{"formula": "ordered Sc0.75Al0.25N", "sg": "Pmmm, No. 47", "case": "S-on-N substitution (site 2 of 3), +0.75% (100) biaxial strain ({110} of the parent cubic lattice), 1 out of 16 replaced", "xc": "DFT-LDA", "remark": "doubtful: it includes the strain energy of another functional's geometry", "energy of substitution [eV]": 1.8}
{"formula": "alpha-PbO2-type tin(IV) oxide", "case": "Ga-on-Sn substitution, 1 in every 8 substituted", "xc": "GGA-PBE", "energy of substitution [eV]": 1.7}
{"formula": "thenardite (disodium sulfate)", "case": "N-on-O substitution, 1 in every 16 substituted", "xc": "DFT-LDA", "remark": "doubtful: it includes the strain energy of another functional's geometry", "energy of substitution [eV]": 4.8}
{"formula": "W3GeSi5", "sg": "Fmm2, No. 42", "case": "Mo-on-W substitution (next to 1 Ge and 9 Si), 1 in every 9 substituted", "xc": "r²SCAN", "energy of substitution [eV]": -0.5}
{"formula": "TaWS4", "sg": "P-6m2, No. 187", "case": "vanadium-on-Ta substitution, 1 in every 4 substituted", "xc": "MACE-MPA-0 (machine-learned potential)", "remark": "doubtful: it includes the strain energy of another functional's geometry", "energy of substitution [eV]": 0.6}
{"formula": "ZrMo3Te8", "sg": "Pm, No. 6", "case": "Bi-on-Te substitution (site 3 of 8), 1 in every 16 substituted", "xc": "r2SCAN+D3(BJ)", "energy of substitution [eV]": 0.6}
{"formula": "TaW3C4", "sg": "Pmm2", "case": "O substituting for C (next to 2 Ta and 4 W), 1 in 16", "xc": "GGA-PBEsol", "energy of substitution [eV]": -3.2}
{"formula": "LaYNb2O8", "sg": "C2, No. 5", "case": "Ti-on-Nb substitution (site 2 of 2), 1 in every 4 substituted", "xc": "r2SCAN+D3(BJ)", "energy of substitution [eV]": 1.9}
{"formula": "ordered W0.5Mo0.5S2", "sg": "Pmma, No. 51", "case": "Re-on-Mo substitution, 1 in every 4 substituted", "xc": "optB88-vdW", "remark": "doubtful: it includes the strain energy of another functional's geometry", "energy of substitution [eV]": 1.9}
{"formula": "GeBi2Te4", "case": "As substituting for Te (next to 3 Bi) in a sheet, 1 in 16", "xc": "PET-OMat-S (machine-learned potential)", "energy of substitution [eV]": 0.5}
{"formula": "Hf2CN", "sg": "R-3m, No. 166", "case": "Zr-on-Hf substitution (next to 3 C and 3 N), -0.5% (0001) biaxial strain ({111} of the parent cubic lattice), 1 out of 16 replaced", "xc": "GGA-PBEsol", "energy of substitution [eV]": 0.1}
{"formula": "Ba3SrNb2O9", "sg": "P-3m1", "case": "Ca substituting for Ba (12-fold site), 1 in 6", "xc": "PET-OMat-S (machine-learned potential)", "energy of substitution [eV]": 0.9}